Computed values

| compound | case | functional | max. displacement in the slab as the SiF₂ group gets clear [Å] |
|---|---|---|---|
| bare p(2×2) buckled-dimer (100) surface of silicon modified by adding 10.2 fluorine atoms per square nanometer | recoil ejection of SiF2 from the surface, individual trajectory after a 5.413 eV surface-normal kick toward the vacuum on SiF₂ as a whole, linked to the slab by 2 Si–Si bonds, its Si located 1.49 Å below the uppermost atom, 1.18 nm² cell at 0 K | r2SCAN molecular dynamics | 1.21 |